DFT results

Within r²SCAN, tetragonal ScNa3F2I4 (I4/mmm, #139) is found to have a ρ of 2.509 g/cm^3, a mean nearest-neighbour distance of 2.580 angstrom, an a of 10.35 angstrom, a c of 8.149 angstrom and an I-site bond length averaged over the 3 nearest neighbours of 2.995 angstrom.